DFT results

At the HSE06 on r2SCAN geometries level, an O atom (bonded to 2 Ga and 2 Zn; 2.81 Å from the defect) at an O vacancy holding one H (charge -1; as H on metal; the missing O was bonded to 2 Ga and 1 Zn; nearest metals Ga at 1.9 Å, Zn at 2.1 Å, Ga at 2.7 Å, Ga at 3.1 Å and Zn at 3.4 Å) in a-InGaZnO4 (remark: such values missed their lab check; a learned potential made the glass; it may ionize in a larger cell; metals trap two of the electrons, and in HSE06 such forms are almost never as stable as charge +1) shows a C_Q (e²qQ/h) of ¹⁷O of 3.13 MHz.